Computed values

| Compound | Symmetry | Case | Theory | Remark | E_vac − E_CBM [eV] | measured |
|---|---|---|---|---|---|---|
| rock salt KI (001) | - | 18.0 Å slab | HSE06@PBE | - | 1.62 | KI (Fm-3m): electron affinity = 1.1 eV |
| InGa3As2Sb2 | P3m1 | (11-20) surface, 8.6 Å film | DFT (PBEsol) | - | 3.74 | - |
| zinc blende Si₀.₅Sn₀.₅ (110) | - | film thickness: 6.4 Å, termination: H | DFT (PBE) | - | 3.36 | - |
| GeSi₂ (100) | I4̄m2, no. 119 | film thickness: 7.9 Å, termination: H | HSE06 hybrid DFT | - | 3.16 | - |
| ordered Ge₀.₅Si₀.₅O₂ (100) | Pmn2₁, no. 31 | 4.2 Å slab | HSE06@PBE | - | 6.50 | - |
| TiSi₃C₄ (112̄0) | P3m1, no. 156 | 6.3 Å slab | HSE06 hybrid DFT | - | 3.42 | - |
| alpha-GeTe (112̄0) | R3m, no. 160 | 10.6 Å slab | DFT-LDA | - | 4.44 | GeTe (R3m): electron affinity = 4.2 eV (2e+20 carriers per cm³, from Al-Al2O3-GeTe junction, tunnelling) |
| Bi₂SSeTe | R3m, no. 160 | 2D slab, 3-layer stack | DFT-LDA | doubtful | 4.75 | - |
| InAl₂As₃ (010) | Imm2, no. 44 | 6.2 Å slab | RPBE+D3 | - | 4.73 | - |
| MoSSe | Imm2, no. 44 | 2D slab, 2-layer stack | PBE+D3(BJ) | - | 4.08 | - |
| LiAlPI (112̄0) | R3m, no. 160 | 4.2 Å slab | vdW-DF-cx | doubtful: the cells may differ in a second way, such as a distortion that only some of them made, so their differences needn't come from the stated change | 2.82 | - |
| ScGe2SbS5 | P3m1 | sheet, 1 layer | HSE06 hybrid DFT | doubtful | 5.41 | - |
| Cd₃SeTe₂ (010) | Imm2, no. 44 | 6.7 Å slab | LAK | - | 3.75 | - |
| ZrO2 | - | (010) film, about 8 Å thick | r2SCAN meta-GGA | - | 1.28 | - |
| In6As3SbP2 | P31m | (10-10) surface, 19.3 Å film | AM05 | - | 4.04 | - |
| ordered In₀.₂₅Ga₀.₂₅Al₀.₅N (112̄0) | P3m1, no. 156 | 4.8 Å slab | DFT (PBEsol) | - | 4.29 | - |
| β-Si₃N₄ (0001) | P6₃/m, no. 176 | 5.8 Å slab | DFT (PBE) | - | 3.85 | Si3N4 (amorphous): electron affinity = 2 eV |
| SnBiSbTe₄ | R3m, no. 160 | 2D slab, 2-layer stack | HSEsol | doubtful | 4.48 | - |
| ordered Hf₀.₅Zr₀.₅O₂ (110) | I4₁/a, no. 88 | 7.1 Å slab | DFT (PBEsol) | - | 2.33 | - |
| zinc blende InP (110) | - | 12.6 Å slab | DFT (PBE) | - | 4.18 | electron affinity = 4.38 eV (single crystal, (110) face, photoelectric threshold minus gap) |
| orthorhombic BaCl₂ (010) | Pnma, no. 62 | 9.3 Å slab | PBE0@PBE | - | 0.99 | - |
| wurtzite AlP (112̄0) | P6₃mc, no. 186 | 5.8 Å slab | DFT-LDA | - | 4.73 | - |
| Al₂NP (112̄0) | P3m1, no. 156 | 7.0 Å slab | DFT (PBE) | - | 3.79 | - |
| Ta₂O₅ (010) | Cmmm, no. 65 | 13.0 Å slab | DFT (PBEsol) | - | 4.78 | Ta2O5 (phase not stated): electron affinity = 3.3 eV |